Calculated properties

Compound & Symmetry & Case & Method & Remark & Result \\
\hline
clean Ru(0001) & - & band of the symmetric Ru-F stretch of F bonded to three Ru (one mode per cell) at the reacting site after the step WF6 → WF5* + F*, lateral cell size 1.0 nm² & rev-vdW-DF2 & such values missed their lab check in r2SCAN+rVV10; the product may have lower forms & harmonic wavenumber 376 cm-1 \\
Ga1 N1 & - & point defect Na_Ga, charge +1, C3v symmetry, local vibrational mode: the 2nd highest of 3, mostly of atoms other than the defect's Na, in a phonon gap & HSE06 at r2SCAN's lattice & its lab check passed, but had no case like this; the ground state's spin is unsure & harmonic wavenumber 458 cm-1 \\
zinc-blende InP & F-43m & Mg on In's site next to P on In's site, charge +1, Cs symmetry, local vibrational mode: the 6th highest of 12 found about its light atoms, mostly of atoms other than the defect's P and Mg, in a phonon gap & r2SCAN & its lab check passed, but had no case like this; further local modes may be missing & harmonic wavenumber 263 cm-1; harmonic wavenumber (²⁶Mg in place of ²⁴Mg at the defect's Mg) 262 cm-1 \\
low-cristobalite SiO2(101) (single-silanol coverage: 4.9 nm⁻²) & - & band of the bend of OH bonded to Si (mixed with the Si-O stretch of OH bonded to Si; motion of the slab's own bonds; the higher in wavenumber of 2 such; one mode per cell) at the reacting site before the step O-HfCl3* + Me2NNH2 → O-HfCl2(NHNMe2)* + HCl (earlier: HfCl4 binds at O-H and loses Cl as HCl), lateral cell size 1.6 nm² & rev-vdW-DF2 & such values missed their lab check in r2SCAN+rVV10 & harmonic wavenumber 958 cm-1 \\
hexagonal La2O3 & P-3m1 & Hf on La's site next to interstitial H, charge +2, C1 symmetry, local vibrational mode: the 3rd highest of 3 found about its light atoms, a bend or wag of H across its bond to O & HSE06 at r2SCAN's lattice & - & harmonic wavenumber 968 cm-1 \\
amorphous HfO2 surface with 6.7 OH groups per nm² & - & band of the bend of OH bonded to two Hf (the highest in wavenumber of 5 such; one mode per cell) at the reacting site after the step O-H* + O-HfCl3* → (O)2HfCl2* + HCl (earlier: HfCl4 binds at O-H and loses Cl as HCl), lateral cell size 1.2 nm² & r2SCAN+rVV10 & such values missed their lab check in r2SCAN+rVV10; one small patch, and a learned potential made the glass; the product may have lower forms & harmonic wavenumber 925 cm-1; harmonic wavenumber with D in place of H 708 cm-1 \\
(OH + H)/Si(100)-(2×1) with one pair on every dimer and all pairs oriented alike along the row & - & band of the C-C stretch of CH3 bonded to C (mixed with the rock of CH3 bonded to C; the higher in wavenumber of 2 such; 2 modes per cell) at the reacting site after the step O-H* + Hf(NEtMe)4 → O-Hf(NEtMe)3* + HNEtMe, lateral cell size 1.2 nm² & rev-vdW-DF2 & the product may have lower forms & harmonic wavenumber (intensity-weighted mean) 1045 cm-1 \\
alpha-Al2O3 & R-3c & N on O's site next to interstitial Cu, charge 0, C1 symmetry, local vibrational mode: the only one & HSE06 at r2SCAN's lattice & its lab check passed, but had no case like this; may lie within the host's longitudinal optical band & harmonic wavenumber 895 cm-1 \\
β-SiC & - & (B_Si–B_Si) defect complex, 3C polytype, charge 0, Cs symmetry, local vibrational mode: the 2nd highest of 4, mostly of atoms other than the defect's B and B, in a phonon gap & PBEsol at r2SCAN's lattice & its lab check passed, but had no case like this & harmonic wavenumber 711 cm-1 \\
clean Al(111) & - & band of the bend of CH bonded to two C (the 5th highest in wavenumber of 6 such; 3 modes per cell) at the reacting site after the step RuCp2 → Ru(C5H5)* + C5H5*, lateral cell size 1.1 nm² & r2SCAN+rVV10 & such values missed their lab check in r2SCAN+rVV10; the product may have lower forms & harmonic wavenumber (intensity-weighted mean) 845 cm-1; harmonic wavenumber with D in place of H 793 cm-1 \\
monoclinic Ga2O3 & - & (Be_Ga–Li_i) defect complex, charge 0, at a 4-fold site of Ga, Cs symmetry, local vibrational mode: the highest of 2 & PBEsol at r2SCAN's lattice & its lab check passed, but had no case like this & harmonic wavenumber 972 cm-1 \\
bare Ir(111) & - & band of the bend of IrH bonded to 9 Ir and Si (the higher in wavenumber of 2 such; one mode per cell) at the reacting site after the step SiH3* → SiH2* + H* (earlier: SiH4 dissociates at its bond to H), 1.0 nm² cell & r2SCAN+rVV10 & such values missed their lab check in r2SCAN+rVV10; one H had left the Si atom beforehand, which the equation doesn't show; the product may have lower forms & harmonic wavenumber 418 cm-1; harmonic wavenumber with D in place of H 313 cm-1 \\
amorphous Si3N4 with 4.3 NH2 and 4.3 NH per nm² & - & loss peak (mostly the scissor of NH2 bonded to Si) in the infrared difference spectrum (after less before, reacting groups only, field normal to the surface, 20 cm-1 line width) of the step N-H* + HfCl4 → N-HfCl3* + HCl, 1.2 nm² cell & r2SCAN+rVV10 & such values missed their lab check in r2SCAN+rVV10; one small patch, and a learned potential made the glass; the product may have lower forms & harmonic wavenumber 1572 cm-1 \\
MgO & Fm-3m & B on Mg's site next to Ga on Mg's site, charge +2, Cs symmetry, local vibrational mode: the 3rd highest of 4, mostly of atoms other than the defect's B & PBEsol at r2SCAN's lattice & its lab check passed, but had no case like this & harmonic wavenumber 841 cm-1 \\
2H-WSe2 & - & (Cl_Se–H_i) defect complex, 2H polytype, at the measured lattice, charge -1, Cs symmetry, local vibrational mode: the 3rd highest of 3 & PBEsol & - & harmonic wavenumber 766 cm-1 \\
Ge(100)-(2×1), with one H on each dimer atom & - & band of the C-C stretch of CH3 bonded to C (mixed with the rock of CH3 bonded to C; N-C stretch of CH2 bonded to C and N; the lower in wavenumber of 2 such; 3 modes per cell) at the reacting site after the step Ge-H* + Hf(NEtMe)4 → Ge-Hf(NEtMe)3* + HNEtMe, 1.3 nm² cell & rev-vdW-DF2 & the product may have lower forms & harmonic wavenumber (intensity-weighted mean) 875 cm-1 \\
clean 2×1-reconstructed Si0.25Ge0.75(001) surface & - & band of the wag of SiH2 bonded to C and Si (mixed with the rock of CH3 bonded to Si; Si-C stretch of CH3 bonded to Si; one mode per cell) at the reacting site after the step SiH3CH3(g) → SiH2CH3* + H* (at the two atoms of one dimer (bare Si and bare Si)), lateral cell size 2.5 nm² & PBEsol & the product may have lower forms & harmonic wavenumber 636 cm-1 \\
Hf1 O4 Zr1 & Pc & (F_O–Si_Hf) defect complex, polar orthorhombic phase, Hf and Zr in alternate (001) planes, charge +1, at a 3-fold site of O, C1 symmetry, local vibrational mode: the 2nd highest of 3, mainly a stretch of O-Si & HSE06 at r2SCAN's lattice & its lab check passed, but had no case like this & harmonic wavenumber 936 cm-1 \\
amorphous InGaZnO4 surface with 6.9 OH groups per nm² & - & band of the skeletal bend at C bonded to three C and N (mixed with the skeletal bend at SiH2 bonded to N and O; the 3rd highest in wavenumber of 3 such; one mode per cell) at the reacting site before the step O-SiH2(NHtBu)* + H2O → O-SiH2(OH)* + tBuNH2 (earlier: SiH2(NHtBu)2 binds at O-H and loses NHtBu as tBuNH2), lateral cell size 1.2 nm² & PBEsol & such values missed their lab check in r2SCAN+rVV10; one small patch, and a learned potential made the glass & harmonic wavenumber 318 cm-1 \\
cubic Y2O3 & Ia-3 & Al on Y's site next to Zr on Y's site, charge +1, C1 symmetry, local vibrational mode: the 2nd highest of 2 found about its light atoms, mostly of atoms other than the defect's Al & HSE06 at r2SCAN's lattice & its lab check passed, but had no case like this; the structure may be metastable in r2SCAN & harmonic wavenumber 654 cm-1 \\
clean Mo(110) & - & band of the rock of CH3 bonded to N (mixed with the wag of CH2 bonded to two Mo and N; 2 modes per cell) at the reacting site after the step NMe2* → MeN=CH2* + H* (earlier: NMe2 is adsorbed alone), lateral cell size 1.1 nm² & rev-vdW-DF2 & such values missed their lab check in r2SCAN+rVV10; the product may have lower forms & harmonic wavenumber (intensity-weighted mean) 1074 cm-1 \\
rhombohedral LaAlO3 & R-3c & (N_O–V_La) defect complex, charge +1, C1 symmetry, local vibrational mode: the highest of 2 found about its light atoms & HSE06 at r2SCAN's lattice & its lab check passed, but had no case like this & harmonic wavenumber 1124 cm-1 \\
2H-WS2 & P63/mmc & (N_S–V_W) defect complex, 2H polytype, at the measured lattice, charge 0, Cs symmetry, local vibrational mode: the highest of 2 & RPBE & - & harmonic wavenumber 653 cm-1 \\
bare Ag(111) & - & band of the rock of CH3 bonded to Si (mixed with the antisymmetric Si-C stretch of CH3 bonded to Si; the 3rd highest in wavenumber of 3 such; 2 modes per cell) at the reacting site after the step SiMe3(NMe2) → SiMe3* + NMe2*, 1.2 nm² cell & r2SCAN+rVV10 & such values missed their lab check in r2SCAN+rVV10; the product may have lower forms & harmonic wavenumber (intensity-weighted mean) 677 cm-1; harmonic wavenumber with D in place of H 517 cm-1 \\